DFT results

formula & case & method & remark & result \\
\hline
parallel-aligned MoSe$_2$ bilayer with the top layer shifted halfway from AbA BcB to AbA CaC stacking & with -4% biaxial strain applied, stacking notation starts at the bottom, capitals mark anions & LDA & not checked against measurements & ΔE$_{tot}$ w.r.t. AbA BcB stacking 15.90 meV per unit cell; interlayer gap Δz between the interfacial atomic planes 3.276 Å \\
bilayer of MoSSe (S-Mo-Se from the bottom) midway between AbA BcB and AbA CaC stacking & stacking sequence read from the bottom up, capital letters denote anions & rev-vdW-DF2 & not checked against measurements; sensitive to the choice of valence shells & ΔE$_{tot}$ w.r.t. AbA BcB stacking 20.78 meV per unit cell; interlayer gap Δz between the interfacial atomic planes 3.203 Å \\
bilayer of MoSSe (Se-Mo-S from the bottom) on WSe2 midway between AbA BcB and AbA CaC stacking & atomic planes listed from the bottom, A/B/C for anions, layers strained to share one in-plane unit cell & LDA & not checked against measurements & ΔE$_{tot}$ w.r.t. AbA BcB stacking 18.40 meV per unit cell; interlayer gap Δz between the interfacial atomic planes 3.232 Å; electrostatic potential step Δφ across the slab (vacuum above minus below) -746.7 mV \\
a parallel bilayer of H-MoTe2 midway between AbA BcB and AbA CaC stacking & at +4% biaxial strain, sites lettered from the bottom, anions in capitals & r2SCAN+rVV10 & not checked against measurements & ΔE$_{tot}$ w.r.t. AbA BcB stacking 22.85 meV per unit cell; interlayer gap Δz between the interfacial atomic planes 3.610 Å \\
bilayer of H-WSTe (Te-W-S from the bottom) on MoSe2 midway between AbA BcB and AbA CaC stacking & atomic planes listed from the bottom, A/B/C for anions, layers strained to share one in-plane unit cell & optB86b-vdW & not checked against measurements; sensitive to the choice of valence shells & ΔE$_{tot}$ w.r.t. AbA BcB stacking 11.25 meV per unit cell; interlayer gap Δz between the interfacial atomic planes 3.485 Å \\
a parallel bilayer of WSe2 with its upper layer shifted 1/6 of the cell's long diagonal from AbA AbA stacking & at -2% biaxial strain, sites lettered from the bottom, anions in capitals, AbA BcB is at 1/3 & r2SCAN+rVV10 & not checked against measurements & ΔE$_{tot}$ w.r.t. AbA BcB stacking 39.68 meV per unit cell; interlayer gap Δz between the interfacial atomic planes 3.633 Å; electrostatic potential step Δφ across the slab (vacuum above minus below) -6.8 mV \\
bilayer of MoSSe (S-Mo-Se from the bottom) on MoSe2 in AbA AbA stacking & atomic planes listed from the bottom, A/B/C for anions, layers strained to share one in-plane unit cell & HSE06-D3(BJ) on r2SCAN+rVV10 geometries & not checked against measurements; sensitive to the layer spacing, which this method didn't relax & ΔE$_{tot}$ w.r.t. AbA BcB stacking 137.12 meV per unit cell \\
parallel-aligned WS$_2$ bilayer with the top layer shifted halfway from AbA BcB to AbA CaC stacking & stacking sequence read from the bottom up, capital letters denote anions & r2SCAN+rVV10 & not checked against measurements & ΔE$_{tot}$ w.r.t. AbA BcB stacking 13.79 meV per unit cell; interlayer gap Δz between the interfacial atomic planes 3.241 Å \\